{"formula": "silicon nitride Si-N scission by HF2⁻ with NH4⁺ (aqueous, cluster model Si(OH)3-N(SiH3)2)", "case": "3 more waters included explicitly, 1 mol dm⁻³ etchant with its components already associated, proceeds associatively", "xc": "ωB97M-V/C-PCM//B3LYP-D4", "remark": "this method missed its lab check; ωB97M-V's Si-N barriers are far below those from measured etch rates", "Gibbs energy barrier at 25 °C (largest rise from the reactants or any minimum reached first) [kJ/mol]": 65.6, "log10 of the Eyring rate per bond in s⁻¹ (25 °C, 1 mol/L of preassociated etchant)": 1.3}